Calculated properties

1. CuCdAlSe3 (copper cadmium aluminum selenide) (Cm, No. 8): TASK effective mass of electrons 0.17 mₑ
2. B4P2AsSb (Amm2), at 2.5 GPa: GFN1-xTB (tight binding) cell volume per atom 13.1 A^3/atom
3. Li2TlPO4 (I-42m), -1.5% uniaxial strain along [100], other dimensions held: PET-MAD-S 1.6 (machine-learned potential) (remark: without LO-TO splitting) ω_max(Γ) 973 cm⁻¹
4. HfSn2 intermetallic (Cmcm, No. 63), (001) plane strained biaxially by -0.75%: r²SCAN+rVV10 calculated VBM–CBM gap 0.00 eV
5. C1 F2 N2 Sr2 (P-3m1, No. 164): optPBE-vdW lowest q = 0 optical phonon frequency ν_opt (minus sign if imaginary) 67.26 cm⁻¹
6. As3 Ga2 In2 P1 (P3m1, No. 156): HSE06 (remark: without LO-TO splitting) ω_max(Γ) 334 cm⁻¹
7. Y3ScCu4 intermetallic (P4/mmm, No. 123): PBEsol C33 134.8 GPa, C44 40.89 GPa, Voigt-Reuss-Hill Poisson ratio ν_VRH 0.289, longitudinal sound speed in the polycrystalline material 4.708 km s⁻¹, shear sound speed (polycrystalline) 2.565 km s⁻¹, ΘD (elastic) 318.4 K
8. B2Al4P5As (P3m1), +0.75% biaxial strain in the (0001) plane: r2SCAN (remark: without LO-TO splitting) ω_max(Γ) 712 cm⁻¹
9. Na2CdSiSe4 (I-4): r²SCAN+D3(BJ) (remark: without LO-TO splitting) ω_max(Γ) 423 cm⁻¹
10. Ba1 F1 Mg1 O4 P1 (C2/c, No. 15): PBEsol0 calculated smallest direct gap 7.967 eV, Voigt–Reuss–Hill shear modulus 30.19 GPa, polycrystalline Young's modulus (Hill) 81.78 GPa, Voigt-Reuss-Hill Poisson ratio ν_VRH 0.354, longitudinal sound speed in the polycrystalline material 5.515 km s⁻¹, shear sound speed (polycrystalline) 2.620 km s⁻¹
11. YTiB4 (yttrium titanium boride) (P6/mmm, No. 191): HSE12 mean density of states in a window of roughly ±0.2 eV centred on EF 0.192 states/eV per atom, Voigt–Reuss–Hill shear modulus 233.2 GPa, polycrystalline Young's modulus (Hill) 515.7 GPa, C11 562.4 GPa, C12 33.35 GPa, C13 82.06 GPa
12. LuScIn4S8 (C2/m), -3% biaxial strain in the (010) plane, other dimensions held: r2SCAN (remark: without LO-TO splitting) ω_max(Γ) 328 cm⁻¹
13. FeCo2Ni5 intermetallic (P2/m, No. 10): PET-OMat-S (machine-learned potential) Voigt–Reuss–Hill shear modulus 91.38 GPa, polycrystalline Young's modulus (Hill) 235.0 GPa, highest phonon frequency at q = 0 for the cell used in the calculation 273.4 cm⁻¹, formation energy referenced to the P2/m phases of Co3Ni5 and Fe3Ni5 -5.127 meV atom⁻¹, Voigt-Reuss-Hill Poisson ratio ν_VRH 0.286, longitudinal sound speed in the polycrystalline material 5.855 km s⁻¹
14. Sc2InGaO6 (P-3m1), at 1.5 GPa: MACE-MPA-0+D3(BJ) (machine-learned potential) cell volume per atom 12.2 A^3/atom
15. rutile SnO2 (P4_2/mnm, No. 136), (100) plane strained biaxially by +2%: HSE06 calculated smallest direct gap 2.682 eV, strain energy Es 8.892 meV atom⁻¹, avg. in-plane stress (+ = tension) 5.880 GPa [experiment: SnO2 (P42/mnm): band gap 3.7 eV (n-type)]
16. V3O4 (vanadium oxide) (I4/mmm, No. 139): r2SCAN (remark: doubtful) calculated VBM–CBM gap 0.00 eV